* iron silicide Fe6Si (No. 166): DFT (PBEsol) ω_p for majority-spin electrons 2.9 eV, majority-spin electronic density of states N_↑(E_F) 0.67 per eV per atom, EPC constant λ (majority spin) 0.32, transport e-ph coupling strength of majority-spin electrons 0.33, ω_p for minority-spin electrons 2.0 eV, minority-spin density of states at the Fermi level 0.25 per eV per atom
* AgAsSeO6 (No. 149), T = 600 K: DFT (r2SCAN) lattice contribution to the thermal conductivity 3.0 W/(m K), isotopically pure κ_ph 3.0 W/(m K), phonon thermal conductivity κ_ph in grains of size 100 nm 2.9 W/(m K), lattice component of thermal diffusivity 0.97 mm²/s, C_V per unit volume 3.13 MJ/(m³ K), anharmonic phonon linewidth as a percentage of phonon frequency (weighted by heat capacity) 3.3
* Pb2ZrTiO6 (Cm): DFT (r2SCAN) C11 146 GPa, C12 55.6 GPa, C13 99.5 GPa, C22 228 GPa, C23 96.1 GPa, C33 216 GPa
* HfGeTe (P4/nmm): r2SCAN+rVV10 total DOS at the Fermi energy calculated with SOC 0.12 per eV per atom
* bismuth cobalt manganese oxide Bi2CoMnO6 (No. 15): r2SCAN+U frequency of the highest phonon mode 629 cm-1, average phonon wavenumber 309 cm-1, Debye temperature from the mean lattice vibrational frequency 593 K, largest frequency gap in the phonon band structure 0 cm-1, zero-point energy 57.5 meV/atom, isochoric specific heat capacity (298 K) 0.321 J/g·K
* thallium oxide Tl4O3 (No. 11): r2SCAN and r2SCAN+rVV10 static dielectric constant 36.7
* bismuth copper sulfide BiCu3S4 (No. 121): DFT (r2SCAN) nearest-neighbour Cu–S distance 2.27 Å, nearest-neighbour Bi–S distance 2.63 Å
* YMoB4 (Pbam), at 600 K: DFT (r2SCAN) frequency at 50% cumulative lattice thermal conductivity 113 cm-1, frequency at 90% cumulative lattice thermal conductivity 177 cm-1
* rock-salt ThC (Fm-3m): PBEsol+SOC λ_e-ph 0.90, percentage of the electron-phonon coupling constant λ from the three lowest branches 23 %, critical temperature for superconductivity 14 K, anisotropic superconducting transition temperature 16 K, superconducting transition temperature from the McMillan formula 15 K, Allen–Dynes T_c 16 K
* Cs2LiAsO4 (No. 36), n-type conduction: HSE06+SOC maximum power factor divided by relaxation time at 300 K 2.7 ×10¹⁰ W/(m K² s), maximum power factor divided by relaxation time at 600 K 7.5 ×10¹⁰ W/(m K² s), maximum power factor divided by relaxation time at 900 K 13 ×10¹⁰ W/(m K² s)
* bismuth nickel zirconium oxide Bi2NiZrO6 (No. 14): r2SCAN+U root-mean-square displacement of bismuth atoms along a at 298 K 0.081 Å, root-mean-square displacement of bismuth atoms along b at 298 K 0.084 Å, rms vibrational amplitude of bismuth in the c direction at 298 K 0.096 Å, root-mean-square displacement of nickel atoms along a at 298 K 0.072 Å, root-mean-square displacement of nickel atoms along b at 298 K 0.073 Å, rms vibrational amplitude of nickel in the c direction at 298 K 0.070 Å
* K2SnO3 (Pnma), at 300 K: DFT (r2SCAN) median speed of heat-carrying phonons along the highest-κ direction 2.4 km/s, median lifetime of phonons carrying heat along the best-conducting direction 0.78 ps
* LiNbO2 (P63/mmc), at 600 K: DFT (r2SCAN) κ_lat (a axis) 12 W/(m K), LTC along the b-axis 12 W/(m K), lattice thermal conductivity κ_l in the c direction 2.5 W/(m K)
* barium bismuth oxide Ba3Bi2O6 (No. 139), hole carriers: HSE06+SOC S at carrier concentration 1e+18 cm⁻³ and T = 600 K 494 μV K⁻¹, S at carrier concentration 1e+19 cm⁻³ and T = 600 K 295 μV K⁻¹, S at carrier concentration 1e+20 cm⁻³ and T = 600 K 104 μV K⁻¹
* Fe6Ga5 (C2/m): DFT (r2SCAN) (remark: without LO-TO splitting) maximum zone-center phonon frequency (no LO-TO splitting) 298 cm-1
* Ag2Al2Se3S (No. 5), n-type conduction: HSE06+SOC S at carrier concentration 1e+18 cm⁻³ and T = 600 K -370 μV K⁻¹, S at carrier concentration 1e+19 cm⁻³ and T = 600 K -184 μV K⁻¹, S at carrier concentration 1e+20 cm⁻³ and T = 600 K -57 μV K⁻¹